Calculated properties

With PBE, we obtain for O₈SiTi₃ (space group C2/m, monoclinic) (on the lattice of Sn3SiO8) a ⟨dNN⟩ of 1.946 Å and a ⟨d⟩ from the Ti site to its 6 NNs of 2.051 Å.
Calculations on a two-dimensional structure of CuI₂O₂Sr₂ (+1% biaxial strain in its plane) with PBE yield a ⟨dNN⟩ of 2.601 Å, a distance between the outermost atomic planes of 6.825 Å, a shortest I nearest-neighbour distance of 3.386 Å and a longest I–neighbour distance in the first coordination sphere of 3.412 Å.
With PBEsol, we obtain for AgIn₆Ni₃ (space group P3m1, trigonal) (-3.6% biaxial strain in the (11-20) plane, other dimensions held) a ⟨dNN⟩ of 2.541 Å, a shortest Ag nearest-neighbour distance of 2.682 Å and a longest Ag–neighbour distance in the first coordination sphere of 2.974 Å.
Calculations on KSbV2O8 (space group R-3) (on the lattice of KSbP2O8) with PBE yield a ⟨dNN⟩ of 1.833 Å and a ⟨d⟩ from the V site to its 4 NNs of 1.722 Å.
With LDA, we obtain for η2-AlCu (+2.4% uniaxial strain along [001], other dimensions held) a ⟨dNN⟩ of 2.438 Å, a shortest Cu nearest-neighbour distance of 2.358 Å and a longest Cu–neighbour distance in the first coordination sphere of 2.785 Å.
Calculations on ordered Hf₀.₅Zr₀.₅O₂ (space group P4̄m2, tetragonal) (on the lattice of HfGeO4) with PBE yield a ⟨dNN⟩ of 2.024 Å and a ⟨d⟩ from the Zr site to its 4 NNs of 2.030 Å.
Calculations on Pt₃S₆Se₂Ti (space group P3m1, trigonal) (+2.4% biaxial strain in the (0001) plane, other dimensions held) with PBE+D3(BJ) yield a ⟨dNN⟩ of 2.450 Å, a shortest Se nearest-neighbour distance of 2.490 Å and a longest Se–neighbour distance in the first coordination sphere of 2.496 Å.
Calculations on nickel carbide (Ni₃C) (space group Pnma, orthorhombic) with LDA yield a ⟨dNN⟩ of 1.901 Å and a ⟨d⟩ from the Ni site to its 2 NNs of 1.919 Å.